Simulation summary

We ran r²SCAN on the (101) surface of PaTa in P4/nmm and found that its surface energy is 1.95 J/m2.
We ran r²SCAN on the (11-2) surface of Ca2GaTaO6 in P21/c and found that its surface energy is 1.45 J/m2.